Calculated properties

| formula | space group | method | remark | result |
|---|---|---|---|---|
| Mn₅P₂Te₂ | P3̄m1 | r2SCAN | - | electronic DOS g(E_F) 0.03 per eV per atom |
| Na3VCl6 | P63/mcm | r2SCAN+rVV10 | the magnetic order is undecided | net magnetization 0.0 μB/atom |
| NiZn₁₁Ga₂ | C2/m | r2SCAN | - | cell volume per atom 15 Å³ per atom |
| Ta₂S | P4/nmm | r2SCAN+rVV10 | - | theoretical density 12.90 g/cm³; atomisation energy per atom 7.28 eV atom⁻¹; electronic DOS g(E_F) 0.612 per eV per atom |